First-principles data

crystal  system  theory  remark  result
gas-phase proton-transfer reaction W(NH2)3Cl3 + NH3 → W(NH2)4Cl2 + HCl  -  ωB97M-V//ωB97X-D3(BJ) (ωB97X-V for some structures)  this method missed its lab check on activation energies  enthalpy of the singlet transition state for step 1 of 2 relative to the separated reactants at 298 K 12.1 kJ/mol
gas-phase ligand exchange Ta(N(CH3)2)5 + SiH2Cl2 → Ta(N(CH3)2)4Cl + SiH2ClN(CH3)2  -  ωB97M-V//ωB97X-D3(BJ)  not checked against measurements  enthalpy of the singlet transition state for step 2 of 2 relative to the separated reactants at 298 K -22.7 kJ/mol
gas-phase insertion pathway from NiCl2 + SiHCl to Ni(SiHCl2)Cl  -  ωB97M-V//ωB97X-D3(BJ)  this method missed its lab check on activation energies; spin-contaminated; part of the path wasn't followed, so the barrier may be higher  enthalpy barrier at 298 K for the singlet channel relative to the free reactants -75.0 kJ/mol
the gas-phase protolysis Ru(CH3)Cp(CO)2 + HCOOH → Ru(HCOO)Cp(CO)2 + CH4  -  PW6B95-D3(BJ)//ωB97X-D3(BJ)  the same calculation in ωB97M-V missed its lab check on activation energies; one step's saddle wasn't found in DFT  enthalpy of the singlet transition state for step 1 of 2 relative to the separated reactants at 298 K 107.5 kJ/mol
gas-phase ligand exchange Rh(hfac)(CO)2 + Si2H6 → RhH(CO)2 + CF3C(O)CHC(CF3)OSiH2SiH3  hfac: hexafluoroacetylacetonate  PW6B95-D3(BJ)//ωB97X-D3(BJ)  not checked against measurements  enthalpy of the singlet transition state for step 2 of 2 relative to the separated reactants at 298 K 104.1 kJ/mol
gas-phase reaction WF6 + Si(NH2)(OSiH3)3 → W(NH2)F5 + SiF(OSiH3)3  second reactant: a molecular model of an amino group on oxide; surface modeled: silicon oxynitride  PW6B95-D3(BJ)//ωB97X-D3(BJ)  not checked against measurements; DFT didn't confirm the whole path  enthalpy of the singlet transition state for step 1 of 2 relative to the separated reactants at 298 K 24.0 kJ/mol
gas-phase ligand exchange Ir(hfac)(CO)2 + Si2H6 → IrH(CO)2 + CF3C(O)CHC(CF3)OSiH2SiH3  hfac: hexafluoroacetylacetonate  ωB97M-V//ωB97X-D3(BJ)  not checked against measurements; DFT didn't confirm the whole path; part of the path wasn't followed, so the barrier may be higher  enthalpy of the singlet transition state for step 1 of 2 relative to the separated reactants at 298 K 51.4 kJ/mol
gas-phase oxygen transfer Ru(CH3)Cp(CO) + N2O → RuO(CH3)Cp(CO) + N2  -  PBE0-D3(BJ)//ωB97X-D3(BJ)  the same calculation in ωB97M-V missed its lab check on activation energies; one step's saddle wasn't found in DFT; a far lower saddle may exist  enthalpy of the transition state at 298 K relative to the separated reactants for step 1 of 2 on the triplet pathway 124.6 kJ/mol
gas-phase ligand-exchange reaction Pt(acac)2 + SiCl4 → Pt(acac)Cl + SiCl3OC(CH3)(CHC(CH3)(O))  acac: acetylacetonate  PBE0-D3(BJ)//ωB97X-D3(BJ)  not checked against measurements  enthalpy of the singlet transition state for step 2 of 2 relative to the separated reactants at 298 K 71.4 kJ/mol
gas-phase protolysis NbH3Cp2 + HI → NbH3CpI + CpH  -  PBE0-D3(BJ)//ωB97X-D3(BJ)  the same calculation in ωB97M-V missed its lab check on activation energies; one step's saddle wasn't found in DFT  enthalpy of the singlet transition state for step 2 of 2 relative to the separated reactants at 298 K 124.7 kJ/mol
the gas-phase protolysis Pt(MeCp)(CH3)3 + HBr → Pt(MeCp)(CH3)2Br + CH4  -  ωB97M-V//ωB97X-D3(BJ)  this method missed its lab check on activation energies  enthalpy of the singlet transition state for step 2 of 2 relative to the separated reactants at 298 K 80.7 kJ/mol
ligand redistribution ScCl3(g) + SiF4(g) → ScCl2F(g) + SiClF3(g)  -  r2SCAN-D4//ωB97X-D3(BJ)  not checked against measurements; the saddle lies below the separated products; part of the path wasn't followed, so the barrier may be higher  enthalpy barrier at 298 K for the singlet channel relative to the free reactants 0.2 kJ/mol
gas-phase insertion pathway from MoO2Br2 + SiHCl to MoO2(SiHBrCl)Br  -  r2SCAN-D4//ωB97X-D3(BJ)  the same calculation in ωB97M-V missed its lab check on activation energies  enthalpy of the singlet transition state for step 2 of 2 relative to the separated reactants at 298 K -157.9 kJ/mol
the gas-phase ligand exchange Ti(CH3)2Cp2 + AlH3 → TiH(CH3)2Cp + AlH2Cp  -  r2SCAN-D4//ωB97X-D3(BJ)  not checked against measurements  enthalpy of the singlet transition state for step 1 of 2 relative to the separated reactants at 298 K 32.8 kJ/mol
gas-phase reaction MoH2Cp2 + Si(NH2)(OSiH3)3 → MoH2(NH2)Cp + Si(OSiH3)3(cyclo[CHCHCHCHCH])  second reactant: a molecular model of an amino group on oxide; surface modeled: silicon oxynitride  ωB97M-V//ωB97X-D3(BJ)  not checked against measurements; the saddle lies below the separated products; another of the model's groups binds in the highest saddle, which may lie too low; part of the path wasn't followed, so the barrier may be higher  enthalpy barrier at 298 K for the singlet channel relative to the free reactants 226.6 kJ/mol
reaction of W(CH3)6 with Si2H6 to form W(SiH3)(CH3)5 and SiH3CH3 in the gas phase  -  ωB97M-V//ωB97X-D3(BJ)  not checked against measurements; part of the path wasn't followed, so the barrier may be higher  enthalpy barrier at 298 K for the singlet channel relative to the free reactants 115.3 kJ/mol